Simulation summary

Mg2SnPBr3 (P-3m1) | r²SCAN+rVV10 | total magnetic moment per atom: 0.0 μ_B/atom